formula; space group; system; theory; calculated smallest direct gap [eV]
ordered MgS₀.₅Se₀.₅; R3m; (11-20) face, 18.2 Å film; HSE06@PBE; 3.898
HfSSe; P3m1; two-dimensional structure, 4 layers; HSE06@PBE; 2.461
Ga2AlAs3; P3m1; (11-20) surface, 8.1 Å film; HSE06; 2.056
ordered Ge₀.₅Si₀.₅O₂; C222₁; (110) face, 5.1 Å film; PBE; 4.227
ordered AgBr₀.₅I₀.₅; R3m; -; HSE06@PBE; 2.113
3R-MoS2; R3m; sheet, 1 layer; LDA; 1.865
ordered SnSe₀.₅Te₀.₅; P2₁/m; -; LDA; 0.565
ordered Sb₂Se₁.₅Te₁.₅; C2/m; two-dimensional structure, 2 layers; HSE06; 0.575